Calculated properties

PBEsol+U predicts that hexagonal Zn<sub>3</sub>LuPAs<sub>2</sub> [P-6m2] (+1% uniaxial strain parallel to [0001]) has a conduction-band effective mass of 0.10 m0. PBEsol predicts that orthorhombic Hf<sub>2</sub>SrBaO<sub>6</sub> [Imm2] has a conduction-band effective mass of 0.58 m0.